DFT results

Crystal  Symmetry  System  Method  Result
Sr2MnCrO6  P4/mmm  -  DFT (PBEsol)  density of states within about 0.2 eV of the Fermi level 0.435 states/eV per atom; spin polarisation near the Fermi level 93.82 %; largest spin moment on one atom 2.553 μB
ordered Ta0.25Nb0.75N  Pm  under uniaxial strain of +0.5% in the [010] direction  DFT (PBE)  density of states within about 0.2 eV of the Fermi level 0.295 states/eV per atom